DFT results

At the LDA level, Cd3ZnSTe3 (R3m) (remark: doubtful: the gap is so narrow that the bands may be crossed or inverted) shows a calculated band gap of 0.08 eV.